First-principles data

compound & symmetry & system & method & remark & result \\
\hline
dissociation of adsorbed CH₃I into adsorbed CH₃ and I on the Co/Si-terminated CoSi(100) surface & - & - & harmonic transition-state theory on RPBE//rev-vdW-DF2 & - & log10(kf/s⁻¹) at 200 °C 5.6; log10(kf/s⁻¹) at 300 °C 6.8; log10(kf/s⁻¹) at 400 °C 7.6; log10 kb (s⁻¹ per site, unit coverages) at 300 °C -0.8; log10 of the probability of reaction per surface impingement from the gas at 300 °C -5.7 \\
gaseous WCl(OH) & - & name: chloro(hydroxo)tungsten & B2GP-PLYP-D3(BJ)//ωB97X-D3(BJ) & a ground state's spin is unsure & electronic energy of the S = 2 state relative to the S = 1 state 0.26 eV \\
reaction CHCCHC* + O* → CCHCC* + OH* on the Ir(211) surface & - & - & optB88-vdW//rev-vdW-DF2 & not checked against measurements & reaction energy for separately adsorbed reactants and products 0.45 eV \\
decomposition of adsorbed SiH₃Br to adsorbed SiH₂Br and adsorbed H on the silicon-terminated (10-11) face of hexagonal MoSi₂ & - & - & harmonic transition-state theory on rev-vdW-DF2 & this method missed its lab check on barriers; the saddle is mainly another motion than the bond's breaking; further bonds break past the saddle & log10(kf/s⁻¹) at 200 °C 9.8; log10(kf/s⁻¹) at 300 °C 10.1; log10(kf/s⁻¹) at 400 °C 10.4; log10 kb (s⁻¹ per site, unit coverages) at 300 °C 3.3; log10 of the probability of reaction per surface impingement from the gas at 300 °C -2.0 \\
monoclinic Ga₂O₃ & - & Si interstitial & DD-RSH-CAM & a further charge may be stable; a lower state may be missing; this method missed its lab check & most positive stable charge 4 e; minimum stable charge q_min 0.00 e \\
hydroxylated monoclinic HfO₂(-111) surface (2.3 terminal OH/nm², 2.3 bridging OH/nm²) & - & surface Hf atom (bonded to 6 O, and to O of the adsorbate; 1.7 Å below the adsorbate-free surface's top heavy atom) beside adsorbed atomic O, 0.76 nm⁻² coverage & PBEsol ΔSCF on r²SCAN+rVV10 geometries & its lab check passed, but had no case like this; its calibration, in a metal, may not carry over; less sure for a transition metal in a compound & Hf 4f7/2 core-electron binding energy (CEBE) from the adsorbate-free substrate's vacuum level on a scale anchored to one measured line 21.02 eV \\
α-Al₂O₃ & - & substitutional F impurity at the O site paired with an Al monovacancy, ground-state structure at each charge state q & r²SCAN & not checked against measurements & lowest eigenvalue of the elastic dipole tensor in charge state -2, with the Fermi level at the VBM (positive for lattice expansion) 0.7 eV; intermediate principal double-force moment of the defect (elastic dipole, positive = expansive), charge -2, Fermi level at the top of the valence band 9.5 eV; P_max(q = -2, EF = E_VBM), largest eigenvalue of the elastic dipole tensor (positive = expansion) 11.0 eV \\
AlN (wurtzite), Mg content 12.5% and Ge content 12.5% of cation sites & - & zero external stress, random alloy modelled by one Al₃₆Mg₆Ge₆N₄₈ SQS, no domain walls & LDA & not checked against measurements & second-order elastic constant C11 360 GPa; second-order elastic constant C12 135 GPa; second-order elastic constant C13 106 GPa; second-order elastic constant C33 338 GPa; second-order elastic constant C44 104 GPa \\
4H-SiC & #186 & substitutional P impurity at the C site paired with a C monovacancy, 4H polytype, charge +2, spin 1/2, on the quasi-cubic site of C and the quasi-cubic site of C, about C1 symmetry, nucleus: Si with 3 C at 1.83 to 1.87 Å, with the most spin & HSE06 & the isotropic part lacks core polarization & Fermi-contact hyperfine coupling a for silicon-29 -101 MHz; axial spin-dipolar term b of the ²⁹Si A-tensor (A∥ = a_iso + 2b) -22.3 MHz \\
TiN(100) (bare) versus OH-terminated a-Al₂O₃ at 7.2 per nm² & - & initial uptake of bis(ethylbenzene)molybdenum after the inhibitor aniline (100 Pa; a full layer wherever it stays), precursor partial pressure 10 Pa & transition-state theory on rev-vdW-DF2//r²SCAN+rVV10 (no better than guessing on published processes) & this method missed its lab check on sticking probabilities; first steps on ideal surfaces, not a film's selectivity; one patch of a glass that a learned potential made; the limits are for a further step that takes 1 s or no time; the slab has a lower form; this approach missed its lab check on selectivity; uptake on TiN(100) may be too low & lower limit of log10(uptake rate on TiN(100) / uptake rate on Al₂O₃) at 250 °C -32.4; lower limit of log10(uptake rate on TiN(100) / uptake rate on Al₂O₃) at 350 °C -27.1; upper bound of the log10 uptake-rate ratio of TiN(100) to Al₂O₃ at 250 °C -29.1; upper bound of the log10 uptake-rate ratio of TiN(100) to Al₂O₃ at 350 °C -22.1 \\
a-InGaZnO₄ with 6.9 OH/nm² & - & reaction O-H* + In(acac)3 → O-In(acac)2* + Hacac (first ligand exchange), 1.16 nm² surface cell & r²SCAN+rVV10 & this method missed its lab check on barriers; one patch of a glass that a learned potential made & Ea,overall incl. desorption (largest energy increase from any state to a later one) 0.88 eV \\
Si & - & substitutional B impurity paired with the F interstitial, charge state 0, C1 symmetry, close to Cs & HSE06 at r²SCAN's lattice & - & mean F–Si distance over 2 neighbors of the defect F atom in a 64-site cell with one k-point 1.751 Å; mean B–Si distance over 2 neighbors of the defect B atom in a 64-site cell with one k-point 2.043 Å \\
O_i in a-In-Zn-O (In:Zn = 1:2) & - & site where the 0 charge state forms a peroxide anion, one O coordinated to three Zn at 2.04, 2.05 and 2.11 Å, the other to two Zn at 2.01 and 2.02 Å & HSE06 (relaxed in HSE06) & a learned potential made the glass; not checked against measurements, and a related check on crystals missed; the RPA puts such levels lower in energy; one site in one model & (0/2-) transition level below the conduction band 0.25 eV \\
monoclinic ZrO₂ & #14 & H interstitial, charge 0, spin 1/2, about C1 symmetry, nucleus: O with 4 Zr at 2.15 to 2.26 Å, 3.88 Å from the atom with the most spin & PBEsol on HSE06 geometries & this charge is never the stable one & ¹⁷O Fermi contact term 0.21 MHz; ¹⁷O anisotropic HFCC A_aniso (A∥ = A_iso + 2A_aniso) -2.75 MHz; ¹⁷O NQCC -0.54 MHz; net spin within the atom's Voronoi cell 0.030 electrons \\
GaAs & - & substitutional Pt impurity at the Ga site, total magnetization (μB): 1 for q = 0, 0 for q = -1 & DD-r²SCAN & the spin is unsure & mass-weighted structural difference ΔQ = (Σ mi ΔR_i²)^½ between charge states 0 and -1 3.66 amu^½ Å; maximum displacement of any atom between the q = 0 and q = -1 geometries 0.16 Å \\
bulk solid NiCl₂ & R-3m & etch reaction NiCl2(s) + 2 N2H4(g) → NiCl2(N2H4)2(g) & r²SCAN+rVV10 & another spin state is close in energy & energy of the overall reaction per atom removed -0.29 eV \\